DFT results

compound & system & functional & remark & min. E_seg, E(most stable segregation site) − E(most stable site in bulk Rh) [eV] \\
\hline
Ag-doped Σ3 (111)[1-10] coherent twin grain boundary of fcc Rh & 1.33 solute atoms per nm² & GGA-PBEsol & the same calculation in r2SCAN missed its lab check & -0.09 \\